First-principles data

We ran r²SCAN on the O-O pair (O(i)–O(i)) in beta-trisilicon tetranitride in P63/m (charge 0, C1 symmetry, atom: the defect's N, with 1 N and 1 Si as neighbours) (remark: further local modes may be missing) and found that its N–N–Si bond angle is 135 deg.